## K$_{2}$TiWO$_{6}$ (#123)
DFT (PBEsol) results
density of states within about 0.2 eV of the Fermi energy: 0.084 states/eV per atom

## HfZrS4 (P4/nbm)
DFT (PBEsol) results
theoretical density: 5.543 g cm⁻³
mean NN distance: 2.493 Å
a: 6.244 Å
length of lattice vector c: 6.117 Å
avg. NN distance at the S site (10 neighbors): 2.970 Å

## AgCu3Ni2Sn2 (Amm2), at 12 GPa
DFT (PBEsol) results
density of states within about 0.2 eV of the Fermi energy: 0.415 states/eV per atom

## MgZrO$_{3}$ (#99)
PBE+D3(BJ) results
remark: doubtful
length of lattice vector c: 4.697 Å

## H6Li2O10SSe (P1), biaxially strained by +0.8% in the (010) plane
MACE-MPA-0 (machine-learned potential) results
strain energy E$_{s}$: 0.210 meV atom⁻¹
average of the two in-plane principal stresses (tension taken as positive): 0.373 GPa

## Li$_{2}$SrCdSb$_{2}$ (#26)
DFT (PBEsol) results
V/N: 25 Å³ per atom

## WMoSe$_{4}$, isolated sheet
Stillinger-Weber (force field) results
remark: without LO-TO splitting
top zone-centre optical mode: 392 cm^-1

## Ba3ZrTi2O9 (Cmmm), +1.6% uniaxial strain along [100]
PW91 results
calculated minimum direct band gap: 2.125 eV

## CoNiGe2 (Pmn21)
DFT (PBEsol) results
density of states within about 0.2 eV of the Fermi energy: 0.395 states/eV per atom

## WMoSe2Te2 (P3m1), -1.6% uniaxial strain along [1-100]
PBE+D3(BJ) results
lowest optical-branch frequency at the BZ center (negative for an imaginary mode): 29.02 cm^-1

## ZrGeTiSiO$_{8}$ (#119), at 10 GPa
revTPSS results
calculated minimum direct band gap: 1.667 eV

## InSc$_{2}$BN$_{4}$ (#8), ε$_{biax}$ = +1.5% in the (010) plane, all other strains zero
DFT (PBEsol) results
m$_{e}$*: 0.17 m₀

## Ca$_{2}$AuAs (#225), ε$_{biax}$ = +3% in the (110) plane, all other strains zero
DFT (PBE) results
remark: doubtful: the gap is so narrow that the bands may be crossed or inverted
calculated electronic band gap: 0.1 eV

## LuRe$_{6}$Sn$_{6}$ (#191), (0001)-plane biaxial strain: +1.2%
DFT (PBEsol) results
remark: doubtful
strain energy E$_{s}$: 6.138 meV atom⁻¹

## HfSeTe, isolated sheet
DFT-LDA results
remark: doubtful
ionization potential (IP): 5.5 eV

## PdCoPt$_{3}$Ni$_{3}$ (#115)
SevenNet-l3i5 (machine-learned potential) results
G$_{H}$: 78.70 GPa
Young's modulus (Voigt–Reuss–Hill average): 213.4 GPa
elastic modulus C$_{11}$: 319.2 GPa
elastic modulus C$_{12}$: 216.0 GPa
elastic modulus C$_{13}$: 214.8 GPa
elastic modulus C$_{33}$: 295.4 GPa

## Sc$_{5}$In$_{2}$N$_{7}$ (#12)
SCAN results
calculated minimum direct band gap: 1.285 eV

## ScAlN$_{2}$ (#123), (110)-plane biaxial strain: -2%
GW (G0W0@PBE) results
calculated electronic band gap: 1.6 eV

## VFeNi$_{6}$ (#65)
DFT (PBEsol) results
density of states within about 0.4 eV of the Fermi energy: 0.897 states/eV per atom
spin polarization near the Fermi level: -30.13 %
largest local spin magnetic moment μ$_{spin}$: 2.980 Bohr magnetons

## TiNiCu (I4mm), +2% uniaxial strain along [110], other dimensions held
vdW-DF2 results
calculated electronic band gap: 0.0 eV

## WPdGe (#189)
r2SCAN+rVV10 results
density of states within about 0.2 eV of the Fermi energy: 0.632 states/eV per atom

## Zn$_{2}$SSe (#115)
GW (G0W0@PBE) results
calculated electronic band gap: 2.6 eV

## NaScZr$_{2}$O$_{6}$ (#38)
MACE-MPA-0 (machine-learned potential) results
lowest optical-branch frequency at the BZ center (negative for an imaginary mode): -51.17 cm^-1

## Au$_{3}$CuSn$_{4}$ (#10), uniaxially strained by -1.5% along [001]
PET-OMat-S (machine-learned potential) results
strain energy E$_{s}$: 0.807 meV atom⁻¹
longitudinal stress in uniaxial tension (+) or compression (−): -0.745 GPa